{"formula": "hexagonal Cs3In2Br9", "sg": "P63/mmc, hexagonal", "xc": "HSE06 hybrid DFT", "calculated band gap [eV]": 3.43}
{"formula": "tetragonal Ca3ScZn4", "sg": "P4/mmm, tetragonal", "xc": "r2SCAN meta-GGA", "bulk modulus [GPa]": 45}
{"formula": "rhombohedral Rb3U3GeSe8", "sg": "R-3m, rhombohedral", "xc": "r²SCAN+rVV10", "magnetic moment [μB per atom]": 0.47}
{"formula": "orthorhombic La2Rh5Cu5", "sg": "Pmmm, orthorhombic", "xc": "r2SCAN meta-GGA", "interband ε2 (3 eV)": 13, "interband ε2 (5 eV)": 6.4}
{"formula": "Ba4FeRh2O9", "sg": "P321", "xc": "HSE06 hybrid DFT", "sizes of the largest moments within atomic spheres (Fe) [μB]": 4.01, "sizes of the largest moments within atomic spheres (Rh) [μB]": 0.40, "sizes of the largest moments within atomic spheres (O) [μB]": 0.14}
{"formula": "GaS", "sg": "R3m", "xc": "r²SCAN+rVV10", "bulk modulus [GPa]": 36, "lab value": "GaS (P63/mmc): bulk modulus = 37 GPa"}
{"formula": "tetragonal Sc2TaFe", "sg": "P4mm, tetragonal", "xc": "r2SCAN meta-GGA", "reflectance (450 nm) [%]": 50, "reflectance (550 nm) [%]": 47, "reflectance (633 nm) [%]": 51, "reflectance (650 nm) [%]": 53}
{"formula": "RhPd2Zn5", "sg": "I4/mmm", "xc": "r2SCAN meta-GGA", "shear modulus [GPa]": 57.6, "Young's modulus [GPa]": 153, "Poisson ratio": 0.33, "density [g/cm³]": 9.68, "hydrostatic bulk modulus [GPa]": 152, "universal anisotropy index": 1.0}
{"formula": "tetragonal Sr2YPt4Ge3", "sg": "P-4m2, tetragonal", "xc": "r2SCAN meta-GGA", "unscreened plasma energy of free electrons [eV]": 3.62, "least unscreened plasma energy over polarisations [eV]": 2.89, "lowest plasmon [eV]": 13.87, "plasmonic quality −ε1/ε2 at 633 nm": 0.18, "sunlight absorbed by an opaque piece [%]": 45, "daylight through a 10 nm film [%]": 42}
{"formula": "orthorhombic Sr3LaMn2O8", "sg": "Amm2, orthorhombic", "xc": "r²SCAN+U", "nearest neighbours (Mn–O) [Å]": 1.92, "nearest neighbours (La–O) [Å]": 2.40, "nearest neighbours (Sr–O) [Å]": 2.45}
{"formula": "MgInSn2", "sg": "Cmcm", "xc": "r2SCAN meta-GGA", "reflectance (450 nm) [%]": 80, "reflectance (550 nm) [%]": 76, "reflectance (633 nm) [%]": 75, "reflectance (650 nm) [%]": 75}
{"formula": "tetragonal Pt12Si5", "sg": "P4/n, tetragonal", "xc": "r2SCAN meta-GGA", "states at the Fermi level [per eV per atom]": 0.31}
{"formula": "trigonal NaBaScCl6", "sg": "P-31c, trigonal", "xc": "r²SCAN+rVV10", "volume [Å³ per atom]": 28.8}
{"formula": "orthorhombic Li2SrUCl8", "sg": "Cmmm, orthorhombic", "xc": "r²SCAN+U", "nearest neighbours (Li–Cl) [Å]": 2.37, "nearest neighbours (U–Cl) [Å]": 2.56, "nearest neighbours (Sr–Cl) [Å]": 2.83}
{"formula": "cubic Ti2MnCo", "sg": "Fm-3m, cubic", "xc": "r2SCAN meta-GGA", "colour CIELAB (L*)": 80, "colour CIELAB (a*)": 1, "colour CIELAB (b*)": -4, "colour CIELAB (C*)": 4}
{"formula": "hexagonal SrNi2Al9", "sg": "P6/mmm, hexagonal", "xc": "r2SCAN meta-GGA", "volume [Å³ per atom]": 17.5}
{"formula": "rhombohedral Ca2MgZn16", "sg": "R3m, rhombohedral", "xc": "r2SCAN meta-GGA", "colour CIELAB (L*)": 87, "colour CIELAB (a*)": -1, "colour CIELAB (b*)": -2, "colour CIELAB (C*)": 3}
{"formula": "cubic ZrRhPdSn", "sg": "F-43m, cubic", "xc": "r2SCAN meta-GGA", "mean Bader basin volume (Zr) [Å³]": 13.2, "mean Bader basin volume (Rh) [Å³]": 19.9, "mean Bader basin volume (Pd) [Å³]": 18.5, "mean Bader basin volume (Sn) [Å³]": 18.4}
{"formula": "orthorhombic BaAg2In5", "sg": "Immm, orthorhombic", "xc": "r2SCAN meta-GGA", "elastic constant (C44) [GPa]": 20.2, "elastic constant (C55) [GPa]": 20.5, "elastic constant (C66) [GPa]": 29.6}
{"formula": "tetragonal V4CoRh4", "sg": "I4/mmm, tetragonal", "xc": "r2SCAN meta-GGA", "mean spins with what they induce (V) [μB]": 0.57, "mean spins with what they induce (Co) [μB]": 1.03}
{"formula": "orthorhombic ordered Ta0.75Nb0.25C", "sg": "Cmmm, orthorhombic", "xc": "r2SCAN meta-GGA", "elastic constant (C11) [GPa]": 623, "elastic constant (C12) [GPa]": 133, "elastic constant (C13) [GPa]": 242, "elastic constant (C22) [GPa]": 731, "elastic constant (C23) [GPa]": 134, "elastic constant (C33) [GPa]": 624}
{"formula": "orthorhombic Cs2NaBi", "sg": "Cmcm, orthorhombic", "xc": "r2SCAN meta-GGA", "r2SCAN gap without the coupling [eV]": 0.59}
{"formula": "orthorhombic Na3NiH5", "sg": "Cmcm, orthorhombic", "xc": "r²SCAN+SOC", "r2SCAN gap with the coupling [eV]": 0.58}
{"formula": "orthorhombic C7H11LaN10O6", "sg": "I212121, orthorhombic", "xc": "r²SCAN+rVV10", "energy above hull [meV/atom]": 209, "cohesive energy [eV/atom]": 4.83, "density [g/cm³]": 2.15}